Sb4SSeTe4, 2D sheet, uniaxially strained by +2% along a shortest lattice vector, transverse dimensions unchanged
functional: HSE06@PBE
calculated lowest direct bandgap: 1.207 eV

lead disulfide (PbS$_{2}$) (P6$_{3}$mc)
functional: GW (G₀W₀@HSE06)
calculated lowest direct bandgap: 0.798 eV

Ga$_{7}$N$_{2}$P$_{5}$ (I$\bar{4}$m2), +2.25% uniaxial strain along [001]
functional: HSE06
calculated lowest direct bandgap: 1.085 eV

MgZn$_{4}$S$_{4}$Se (Imm2)
functional: HSE06
calculated lowest direct bandgap: 3.227 eV

C$_{2}$H$_{6}$N$_{10}$S$_{2}$ (P$\bar{1}$), at 6 GPa
functional: rVV10
calculated lowest direct bandgap: 1.733 eV

SrCaO$_{2}$ (R$\bar{3}$m), -2% biaxial strain in the (0001) plane
functional: r2SCAN
calculated lowest direct bandgap: 4.045 eV

SnAt$_{2}$ (R$\bar{3}$m)
functional: DD-r2SCANH
calculated lowest direct bandgap: 1.780 eV

ZrGeO4 (Cmmm)
functional: HSE06@PBE
calculated lowest direct bandgap: 3.211 eV